First-principles data

compound  symmetry  theory  remark  result
Na$_6$SrSnO$_6$  R3  r²SCAN+rVV10  -  theoretical E$_g$^dir 2.58 eV
K$_6$Gd$_4$O$_9$  P2/m  r2SCAN  -  theoretical E$_g$^dir 0.90 eV
ZnGeO3  C2/m  HSE06  -  theoretical E$_g$^dir 4.60 eV; ρ 4.01 g/cm3
half-Heusler LiMgSb  F-43m  HSE06  -  theoretical E$_g$^dir 2.47 eV
Na3Tb5Cl18  P-6  r²SCAN+rVV10  4f levels left out  theoretical E$_g$^dir 4.69 eV
TcO$_3$F  Cmc2$_1$  HSE06  -  theoretical E$_g$^dir 4.46 eV
cubic perovskite RbSrCl3  -  HSE06  -  theoretical E$_g$^dir 6.22 eV
spinel Na$_2$WO$_4$  -  PBEsol  -  theoretical E$_g$^dir 4.98 eV
BiRhTe  P2$_1$3  r²SCAN+rVV10  -  theoretical E$_g$^dir 0.50 eV
LiPaO$_3$  Immm  HSE06  -  theoretical E$_g$^dir 4.49 eV
K$_3$La$_2$InO$_6$  C2/m  HSE06  -  theoretical E$_g$^dir 4.41 eV
CsPbBr$_3$  P4/mbm  HSE06  -  theoretical E$_g$^dir 2.38 eV